Computed values

Calculations on RuCp2 adsorbed on amorphous SiO2 with 2.1 OSiMe3 and 2.1 OH per nm² (coverage 0.69 × 10¹⁴ cm⁻², molecular state) with r2SCAN+rVV10 (remark: distant slab atoms move, so it may depend on the cell's size; one small patch, and a learned potential made the glass; the surface is metastable, as it has a lower form) yield a min. nonbonded d(Ru···H), Ru in adsorbate, H in surface of 2.55 Å and a maximum adsorption-induced Ru–C bond length change of 0.020 Å.
Calculations on tricarbonyl(1,3-cyclohexadiene)ruthenium adsorbed on Si(100)-(2×1), with one H on each dimer atom (coverage 0.85 × 10¹⁴ cm⁻², molecular state) with r2SCAN+rVV10 yield a min. nonbonded d(Ru···H), Ru in adsorbate, H in surface of 3.26 Å.
With r2SCAN+rVV10, we obtain for Ru(EtCp)2 adsorbed on amorphous Si2N2O with 1.7 NH2, 3.4 OH and 3.4 NH per nm² (coverage 0.85 × 10¹⁴ cm⁻², molecular state) (remark: one small patch, and a learned potential made the glass; the surface is metastable, as it has a lower form) a min. nonbonded d(Ru···H), Ru in adsorbate, H in surface of 2.81 Å and a maximum adsorption-induced Ru–C bond length change of 0.018 Å.
Calculations on (2,4-dimethylpentadienyl)(ethylcyclopentadienyl)ruthenium adsorbed on β-Si3N4(0001) with 6.0 NH2 and 6.0 NH per nm² (coverage 0.67 per nm², intact) with r2SCAN+rVV10 yield a min. nonbonded d(Ru···H), Ru in adsorbate, H in surface of 2.88 Å, a maximum adsorption-induced Ru–C bond length change of -0.038 Å and a maximum change in C–C bond length upon adsorption of -0.015 Å.
Calculations on RuCp2 adsorbed on GaN(0001), with OH on three in four of the top Ga atoms and H2O on the rest (coverage 0.95 × 10¹⁴ cm⁻², molecular state) with r2SCAN+rVV10 (remark: the slab has an unscreened polarization field; the surface is metastable, as it has a lower form) yield a min. nonbonded d(Ru···H), Ru in adsorbate, H in surface of 3.04 Å.